Calculated properties

CuI in Pbam, orthorhombic by HSE06 hybrid DFT => computed E_g (direct) 2.75 eV [lab value: CuI (sphalerite, F-43m): band gap 2.95 eV (298 K, direct)]
LiNiF4 in C2/m, monoclinic by r2SCAN meta-GGA => computed E_g (direct) 1.18 eV
Ba3AlSnF5 in R-3m, rhombohedral by r2SCAN meta-GGA => computed E_g (direct) 0.99 eV
RbSi3P3 in Cmc21, orthorhombic by HSE06 hybrid DFT => computed E_g (direct) 1.82 eV
LaMgFeH7 in R-3m, rhombohedral by HSE06 hybrid DFT => computed E_g (direct) 3.01 eV
Zn4B6O13 in I-43m by HSE06 hybrid DFT => computed E_g (direct) 5.66 eV [lab value: band gap 5.8 eV]
YAgTe2 in Pnma, orthorhombic by HSE06 hybrid DFT => computed E_g (direct) 1.98 eV
RbCdAs in P63/mmc, hexagonal by HSE06 hybrid DFT => computed E_g (direct) 0.41 eV
Sc2AlF9 in P-3m1 by HSE06 hybrid DFT => computed E_g (direct) 9.03 eV
LaHSe in P63/mmc, hexagonal by HSE06 hybrid DFT => computed E_g (direct) 2.93 eV
KNaO in P4/nmm, tetragonal by HSE06 hybrid DFT => computed E_g (direct) 3.94 eV
LiAlW2O8 in C2/c, monoclinic by r2SCAN meta-GGA => computed E_g (direct) 3.78 eV